First-principles data

## Hf0.5Zr0.5O2:Ti (Pca2₁, Ti on 6.25% of cation sites), (001) film at -2% biaxial strain, one quasi-random Hf15Zr15Ti2O64 cell, lowest unconstrained path found for polarization reversal in 32 formula units
HSE06 on r2SCAN+rVV10 geometries results
theoretical band gap (at the transition state): 4.74 eV